{"compound": "(11-20)-oriented CsNa5Bi2 surface", "space_group": "P3m1", "system": "d_slab = 5.4 Å", "method": "DFT-LDA", "electron affinity [eV]": 1.94}
{"compound": "(10-10)-oriented Ba2Cu6P3 surface", "space_group": "P-62m", "system": "d_slab = 20.0 Å", "method": "HSE06 hybrid DFT", "remark": "doubtful: the cells may differ in a second way, such as a distortion that only some of them made, so their differences needn't come from the stated change", "density of states within about 0.2 eV of the Fermi level [states/eV per atom]": 0.126}
{"compound": "Ruddlesden-Popper Ba2ZrO4", "space_group": "I4/mmm", "system": "Pd substituting for Zr, 1 in 5", "method": "TASK", "calculated widest gap near the Fermi level [eV]": 2.391, "calculated gap between filled and empty levels [eV]": 2.391}
{"compound": "La2Zn3Al6", "space_group": "P31m", "system": "Hf substituting for La (Hf_La), site fraction 1/6", "method": "HSE06 hybrid DFT", "substitution energy [eV]": 2.13}
{"compound": "TiRh4Zn2Ge", "space_group": "P4/mmm", "system": "neutral Ti on the Rh site (Ti_Rh), 32-atom supercell", "method": "rev-vdW-DF2", "density of states within about 0.4 eV of the Fermi level [states/eV per atom]": 0.458}
{"compound": "Y2MnAuC", "space_group": "P4/mmm", "system": "O substituting for C (O_C), site fraction 1/6", "method": "WC", "density of states within about 0.4 eV of the Fermi level [states/eV per atom]": 0.643, "net spin moment of the cell [μB]": 0.001, "largest spin moment on one atom [μB]": 3.112}
{"compound": "(11-20)-oriented Hf4GeC2P surface", "space_group": "P-6m2", "system": "d_slab = 8.3 Å", "method": "DFT (PBEsol)", "density of states within about 0.2 eV of the Fermi level [states/eV per atom]": 0.356}
{"compound": "Hf4InTe8", "space_group": "R-3m", "system": "neutral In self-interstitial (In_i), 26-atom supercell", "method": "r2SCAN meta-GGA", "density of states within about 0.4 eV of the Fermi level [states/eV per atom]": 0.396}
{"compound": "Ir5Sn7", "space_group": "I4mm", "system": "Ru substituting for Ir (Ru_Ir) (9-fold site), site fraction 1/15", "method": "DFT-LDA", "density of states within about 0.4 eV of the Fermi level [states/eV per atom]": 0.422}
{"compound": "NbAgIn2", "space_group": "P4/mmm", "system": "neutral In monovacancy (V_In), vs. pure elements, 32 atoms/cell", "method": "optB88-vdW", "remark": "doubtful: it includes the strain energy of another functional's geometry", "formation energy [eV]": 1.00}
{"compound": "(10-10)-oriented CaAg2Ga surface", "space_group": "R-3m", "system": "d_slab = 7.8 Å", "method": "DFT (PBEsol)", "surface energy [J/m2]": 0.83}
{"compound": "TiNbO4", "space_group": "I41md", "method": "SevenNet-l3i5 (machine-learned potential)", "volume [Å³/atom]": 11.5}
{"compound": "Rb3As2", "space_group": "C2/c", "system": "neutral Li interstitial, 30-atom cell", "method": "r2SCAN meta-GGA", "density of states within about 0.4 eV of the Fermi level [states/eV per atom]": 0.760}
{"compound": "MgNbZn2", "space_group": "P4/mmm", "method": "DFT (PBEsol)", "formation energy [eV/atom]": -0.07}
{"compound": "CdZn3S2Te2", "space_group": "P3m1", "method": "DFT (PBEsol)", "hole mass (harmonic mean over directions) [m_e]": 0.202, "shear modulus (Hill average) [GPa]": 23.56, "Young's modulus (Hill average) [GPa]": 62.16, "elastic constant C11 [GPa]": 90.31, "elastic constant C12 [GPa]": 43.78}
{"compound": "HfIrCu4", "space_group": "F-43m", "system": "Sc substituting for Hf (Sc_Hf), site fraction 1/4", "method": "BEEF-vdW", "density of states within about 0.4 eV of the Fermi level [states/eV per atom]": 0.647}
{"compound": "Li8PtO6", "space_group": "R-3", "system": "N substituting for O, 4.17% N", "method": "WC", "net spin moment of the cell [μB]": 1, "largest spin moment on one atom [μB]": 0.607}
{"compound": "(100)-oriented Ir4CuGa3 surface", "space_group": "I4/mmm", "system": "d_slab = 10.6 Å", "method": "HISS", "remark": "doubtful: it includes the strain energy of another functional's geometry", "surface energy [J/m2]": 2.18}
{"compound": "K2Sr2STe2", "space_group": "Immm", "method": "BEEF-vdW", "hole mass (harmonic mean over directions) [m_e]": 0.514}
{"compound": "MgScRhPt", "space_group": "F-43m", "method": "r2SCAN meta-GGA", "formation energy [eV/atom]": -1.02}
{"compound": "(11-20)-oriented In3Ga2P4Sb surface", "space_group": "R3m", "system": "d_slab = 8.2 Å", "method": "PBEsol+D3", "remark": "doubtful: it includes the strain energy of another functional's geometry", "surface energy [J/m2]": 0.66}
{"compound": "HoCu2In", "space_group": "Fm-3m", "method": "OFR2", "net magnetic moment [μB/atom]": 0.91}
{"compound": "Ta3W3C2N4", "space_group": "P3m1", "system": "V substituting for W (site 2 of 3), 8.33% V", "method": "PBEsol+DMFT", "largest lasting moment of a d shell in the paramagnet [μB]": 0.059, "largest instantaneous moment of a d shell [μB]": 1.681}
{"compound": "Y3CoAl3Si2", "space_group": "P31m", "system": "neutral Co on the Si site (Co_Si), vs. pure elements, 27 atoms/cell", "method": "MACE-MPA-0 (machine-learned potential)", "formation energy [eV]": 1.27}